{"compound": "LaScGa2", "space_group": "Fm-3m", "system": "(110) surface, 10.0 Å film", "method": "HSE06", "calculated band gap [eV]": 0.00}
{"compound": "Ti2Ta2Zn", "space_group": "Fmmm", "system": "(001) slab, t_film = 11.0 Å", "method": "SOGGA", "calculated band gap [eV]": 0.00}